Task: estimate the rev-vdW-DF2 result for bromine loss from adsorbed SiHBr (SiHBr* → SiH* + Br*) on the Mo/Si-terminated (110) slab of tetragonal MoSi2 (remark: this method missed its lab check).
Answer: ETS − EIS, with the adsorbed reactant as initial state 0.17 eV

Q: What does RPBE//rev-vdW-DF2 give for the surface reaction C2H5_ads → CH3CH_ads + H_ads on single-crystal Ir(111)?
A: The ETS − EIS, with the adsorbed reactant as initial state is 0.45 eV.

Task: estimate the optB88-vdW//rev-vdW-DF2 result for the surface reaction Ru(OH)F4_ads → RuOF4_ads + H_ads on single-crystal Ru(0001) (remark: the same calculation in rev-vdW-DF2 missed its lab check).
Answer: ETS − EIS, with the adsorbed reactant as initial state 0.97 eV

Q: What does optB88-vdW//rev-vdW-DF2 give for the dissociation of adsorbed Ti(NH3)F2 into adsorbed Ti(NH2)F2 and H on the N/Ti-terminated TiN(100) surface (remark: the same calculation in rev-vdW-DF2 missed its lab check; the barrier may be too low, as DFT didn't follow the whole path)?
A: The ETS − EIS, with the adsorbed reactant as initial state is 0.68 eV.

Task: estimate the r2SCAN+rVV10//rev-vdW-DF2 result for the fragmentation of adsorbed SiCl2N(CH3)2 into N(CH3)2 and SiCl2 adspecies on Si-terminated TiSi2(111), Strukturbericht C54 (remark: the same calculation in rev-vdW-DF2 missed its lab check).
Answer: ETS − EIS, with the adsorbed reactant as initial state 0.75 eV

Task: estimate the RPBE//rev-vdW-DF2 result for the surface reaction MoO2_ads → MoO_ads + O_ads on single-crystal Mo(321).
Answer: ETS − EIS, with the adsorbed reactant as initial state 0.90 eV

Q: What does rev-vdW-DF2 give for the surface reaction CH3CH2CHC_ads → CH2CH2CHC_ads + H_ads on single-crystal Rh(211) (remark: this method missed its lab check)?
A: The ETS − EIS, with the adsorbed reactant as initial state is 0.56 eV.

Task: estimate the rev-vdW-DF2 result for the dissociation of adsorbed SiCl3CH3 into adsorbed SiCl2CH3 and Cl on the Co/Si-terminated CoSi(100) surface (remark: this method missed its lab check; an adsorbed state has a lower form, perhaps behind a barrier; DFT didn't follow the whole path).
Answer: ETS − EIS, with the adsorbed reactant as initial state 0.31 eV

Q: What does rev-vdW-DF2 give for *CH3N → *CH3 + *N on theta-CuAl2(001) (Al-terminated) (remark: this method missed its lab check)?
A: The ETS − EIS, with the adsorbed reactant as initial state is 1.74 eV.

Q: What does r2SCAN+rVV10//rev-vdW-DF2 give for Al(N(CH3)2)2Cl* → Al(N(CH3)2)Cl* + N(CH3)2* on the Al-terminated RuAl(100) surface (remark: the same calculation in rev-vdW-DF2 missed its lab check)?
A: The ETS − EIS, with the adsorbed reactant as initial state is 1.16 eV and the transition-state energy relative to the gas-phase reactant is -2.21 eV.

Q: What does RPBE//rev-vdW-DF2 give for the decomposition PtF5* → PtF4* + F* over Si-terminated PtSi(011), indexed with b < a < c (remark: the path may rise further; only an estimate, as no saddle converged; further bonds break past the saddle)?
A: The ETS − EIS, with the adsorbed reactant as initial state is 0.02 eV.

Task: estimate the r2SCAN+rVV10//rev-vdW-DF2 result for the reaction Mo(N(CH3)2)4(NH)* → Mo(HN(CH3)2)(N(CH3)2)3N* on Mo/N-terminated β-Mo2N(001) (remark: the same calculation in rev-vdW-DF2 missed its lab check).
Answer: ETS − EIS, with the adsorbed reactant as initial state 1.36 eV

Task: estimate the rev-vdW-DF2 result for the reaction AlH(CH3)* → AlH* + CH3* on Al/Ir-terminated IrAl(110) (remark: this method missed its lab check; a bond is so stretched that an adsorbate may be little more than its pieces; the barrier may be far too high, as the path may not begin at the reactant's lowest pose; an earlier saddle may be higher).
Answer: ETS − EIS, with the adsorbed reactant as initial state 1.44 eV

Task: estimate the optB88-vdW//rev-vdW-DF2 result for the reaction SiI3N(C(CH3)(NCH(CH3)2))(CH(CH3)2)* → SiI2N(C(CH3)(NCH(CH3)2))(CH(CH3)2)* + I* on Si-terminated CoSi2(111) (remark: the same calculation in rev-vdW-DF2 missed its lab check; a lower, chelated state may have been missed).
Answer: ETS − EIS, with the adsorbed reactant as initial state 0.36 eV

Task: estimate the RPBE//rev-vdW-DF2 result for dissociation of adsorbed SiCl2I2 into SiCl2I* and I* on Si-terminated TaSi2(10-12) (remark: the reactant is unbound in this method, so this means little).
Answer: ETS − EIS, with the adsorbed reactant as initial state 0.25 eV

Q: What does rev-vdW-DF2 give for the reaction AlH2F* → AlHF* + H* on Al-terminated γ-TiAl(110) (remark: this method missed its lab check; a bond is so stretched that an adsorbate may be little more than its pieces)?
A: The ETS − EIS, with the adsorbed reactant as initial state is 0.16 eV.

Task: estimate the RPBE//rev-vdW-DF2 result for Al(N(CH3)2)Cl* → AlCl* + N(CH3)2* on the Al/Co-terminated CoAl(110) surface.
Answer: ETS − EIS, with the adsorbed reactant as initial state 0.73 eV